Calculations on the [010]-oriented step edge on the (100) face of Pt (Fm-3m, No. 225) (not reconstructed, height of one monolayer) with RPBE on rescaled PBEsol geometries (remark: the same calculation in r2SCAN+rVV10 missed its lab check) yield a step formation energy per length (extrapolated to an isolated step from terraces 5.9 to 13.7 Å wide) of 28.9 meV/Å.
Calculations on the densely packed B-step with triangular microfacets on the Ti termination of the (111) surface of TiN (Fm-3m, No. 225) (not reconstructed, height of one monolayer) with DFT (PBEsol) (remark: the same calculation in r2SCAN+rVV10 missed its lab check; the unreconstructed terrace may be unstable against steps) yield a step formation energy per length (extrapolated to an isolated step from terraces 6.0 to 13.8 Å wide) of -184.9 meV/Å.